Calculated properties

GaScSi₂ in P-3m1
functional: r2SCAN+SOC
formation energy: -0.3 eV per atom

Cu₃O₆Sc in Cmmm, -1.5% uniaxial strain along [010]
functional: DFT (PBEsol)
volume: 10 Å³ per atom

Au₃Cu in Pmmn, +0.8% biaxial strain in the (001) plane
functional: EAM (force field)
energy relative to the unstrained cell: 0.777 meV/atom
mean in-plane stress, positive in tension: 1.044 GPa

C₄H₁₂Al₂B₁₂Cl₁₂ in P2₁/c, at 3 GPa
functional: r2SCAN+D3(BJ)
calculated smallest direct gap: 3.381 eV